PdPtAu2Cu2In2 [C222] by WC (remark: doubtful: it includes the strain energy of another functional's geometry) → energy relative to the composition-weighted average of PtAuCuIn and PdAuCuIn in their I4̄m2 forms 0.642 meV atom⁻¹